Calculated properties

With RPBE//r2SCAN+rVV10, we obtain for the reaction In-O-H* + ZnEt2 → In-O-ZnEt* + C2H6 (next cycle's ligand exchange; following O-H* + InMe3 → O-InMe2* + CH4 and then O-InMe2* + H2O → O-InMe(OH)* + CH4 and then O-InMe(OH)* + H2O → O-In(OH)2* + CH4; the grafted In is bonded to one O and one OH of the surface) on α-cristobalite SiO2(101) with 4.9 single silanols per nm² (1.63 nm² cell) (remark: r2SCAN+rVV10 missed its lab check on barriers; the starting surface has a lower form) an activation energy from the adsorbed state of 1.06 eV, an energy of the transition state with respect to the infinitely separated reactants of 1.28 eV and a largest energy rise from any state to any later state along the reaction coordinate, including product desorption of 1.28 eV.